Computed values

Calculations on LaNi in Cmcm (relaxed using the r2SCAN functional, a the shortest axis and b the longest) with LAK + Boltzmann transport with a constant relaxation time (remark: the same calculation in r2SCAN missed its lab check on Hall coefficients for a constant mean free path; so anisotropic that a polycrystal's value can lie far from the mean) yield an ordinary Hall coefficient R_0 at 295 K in a weak field parallel to a (negative for electron-like carriers) of -2.13 ×10⁻¹⁰ m³/C, a weak-field ordinary Hall coefficient at 295 K with the magnetic field along the b axis of 0.018 ×10⁻¹⁰ m³/C, a low-field ordinary R_H (295 K, H ∥ c) of -1.07 ×10⁻¹⁰ m³/C and an ordinary Hall coefficient R_0 in the weak-field limit at 295 K, averaged over directions (negative for electron-like carriers) of -1.06 ×10⁻¹⁰ m³/C.
With r2SCAN+rVV10//rev-vdW-DF2, we obtain for the reaction Hf(N(CH3)2)2(NH3)* → Hf(N(CH3)2)(NH3)* + N(CH3)2* on Hf/N-terminated HfN(100) (remark: the same calculation in rev-vdW-DF2 missed its lab check; the program warned about an electronic state) a barrier height from the adsorbed reactant to the transition state of 1.49 eV.